compound & case & method & remark & result \\
\hline
monolayer of MoS2, then modified (added F: 1.4 per nm²) & recoil ejection of F from the surface, kick along the outward normal to the F atom, which has 1 F-S bond to the surface and is outermost, 1.40 nm² cell at 0 K & HSE06 on r²SCAN geometries & not checked against measurements & energy to remove a neutral F atom to infinity without relaxation 2.21 eV \\
rearranged form of bare monoclinic HfO2(001), then modified (O replaced by 2 Br: 0.9 per nm²) & recoil ejection of HfBr from the surface, kick along the outward normal to the group HfBr as a whole with ligands that it shared with its neighbours, which has 4 Hf-O and 1 Hf-Br bonds to the surface and whose Hf lies 1.93 Å below the highest atom, 1.06 nm² cell at 0 K & PBEsol on r²SCAN geometries & not checked against measurements & rigid separation energy of neutral HfBr from the surface (no atoms relaxed) 18.80 eV \\
initially clean Cu(111) with 9.1 Cl atoms added per nm² & recoil ejection of Cu from the surface, Cu given momentum along the outward surface normal, 9 Cu-Cu and 3 Cu-Cl bonds to the rest of the surface, Δz = 1.60 Å below the highest atom, 0.66 nm² cell, 0 K & PBEsol on r²SCAN geometries & the same calculation in r2SCAN missed its lab check on differences between elements' cohesive energies & energy to remove a neutral Cu atom to infinity without relaxation 4.86 eV \\
Si0.5Ge0.5(100)-(2×1), with one H on each dimer atom, then modified (added HF: 1.6 per nm²) & recoil ejection of H from the surface, kick along the outward normal to the H atom, which has 1 H-Ge bond to the surface and is outermost, 1.22 nm² cell at 0 K & RPBE on r²SCAN geometries & not checked against measurements & energy to remove a neutral H atom to infinity without relaxation 2.96 eV \\
initially clean Ru(10-10) with 13.1 O atoms added per nm² & recoil ejection of O from the surface, O recoil perpendicular to and away from the surface, outermost site, 2 O–Ru surface bonds, cell area 0.92 nm², 0 K & RPBE on r²SCAN geometries & the same calculation in r2SCAN missed its lab check on differences between elements' cohesive energies & energy to remove a neutral O atom to infinity without relaxation 4.55 eV \\
initially clean Al(110) with 6.7 F atoms added per nm² & recoil ejection of F from the surface, F recoil perpendicular to and away from the surface, outermost site, 1 F–Al surface bond, cell area 0.90 nm², 0 K & r2SCAN & this method missed its lab check on differences between elements' cohesive energies & energy to remove a neutral F atom to infinity without relaxation 7.23 eV \\
clean Si(100)-p(2×2) buckled-dimer surface after addition of 16.9 F atoms per nm² & recoil ejection of F from the surface, F recoil perpendicular to and away from the surface, outermost site, 1 F–Si surface bond, cell area 1.18 nm², 0 K & r2SCAN & this method missed its lab check on differences between elements' cohesive energies & energy to remove a neutral F atom to infinity without relaxation 6.69 eV \\
initially bare Mo(100), then modified (added Cl: 1.3 per nm²) & recoil ejection of Cl from the surface, kick along the outward normal to the Cl atom, which has 2 Cl-Mo bonds to the surface and is outermost, 0.79 nm² cell at 0 K & RPBE on r²SCAN geometries & the same calculation in r2SCAN missed its lab check on differences between elements' cohesive energies & energy to remove a neutral Cl atom to infinity without relaxation 4.19 eV \\
rearranged form of fluorinated β-Ga2O3(010), with terminal F and bridging F & recoil ejection of F from the surface, 25° off-normal (outward) kick at a random open azimuth on the outermost F atom, surface bond count 1 (F-Ga), 1.37 nm² surface cell at 0 K & r2SCAN & not checked against measurements & energy to remove a neutral F atom to infinity without relaxation 5.16 eV \\
initially bare cubic TaN(100), then modified (added O: 7.8 per nm²) & recoil ejection of O from the surface, O recoil perpendicular to and away from the surface, outermost site, 2 O–Ta surface bonds, cell area 0.77 nm², 0 K & r²SCAN+rVV10 on r²SCAN geometries & not checked against measurements; may be of another electronic state than r2SCAN's; r2SCAN probably overstates the slab's magnetism & energy to remove a neutral O atom to infinity without relaxation 9.59 eV \\
initially bare Ge(100), with buckled dimers (p(2×2)), then modified (added O: 0.8 per nm²) & recoil ejection of GeO from the surface, kick along the outward normal to the group GeO as a whole with ligands that it shared with its neighbours, which has 2 Ge-Ge and 1 O-Ge bonds to the surface and whose Ge lies 0.07 Å below the highest atom, 1.28 nm² cell at 0 K & HSE06 on r²SCAN geometries & the same calculation in r2SCAN missed its lab check on differences between elements' cohesive energies & rigid separation energy of neutral GeO from the surface (no atoms relaxed) 4.62 eV \\
TiN(100) with each replaced N exchanged for 3 F, 1.4 per nm², starting from the bare surface & recoil ejection of F from the surface, PKA: F with 5 F–Ti bonds to the surface, depth from topmost atom: 2.01 Å, direction: outward normal, cell: 0.71 nm², temperature: 0 K & PBEsol on r²SCAN geometries & not checked against measurements & energy to remove a neutral F atom to infinity without relaxation 5.93 eV \\